DFT results

trigonal ordered W0.5Mo0.5Al5 (P312, no. 149), +3.38% shear strain between [11-20] and [1-100]; EAM (force field); ΔE vs. the undeformed cell: 1.380 meV atom⁻¹; shear stress: 0.781 GPa
rhombohedral ordered KCl0.5Br0.5 (R-3m, no. 166), +1% biaxial strain in the (0001) plane; r2SCAN+D3(BJ); ΔE vs. the undeformed cell: 0.381 meV atom⁻¹; ⟨σ∥⟩ (tension positive): 0.235 GPa
gallium(III) nitride (GaN), -2% uniaxial strain along [1-100]; DFT-PBEsol; ΔE vs. the undeformed cell: 4.174 meV atom⁻¹; uniaxial stress (+ tensile, − compressive): -5.776 GPa
tetragonal Al2Cu (I4/mmm, no. 139), +2% uniaxial strain along [100], other dimensions held; DFT-PBE (remark: doubtful); ΔE vs. the undeformed cell: 2.859 meV atom⁻¹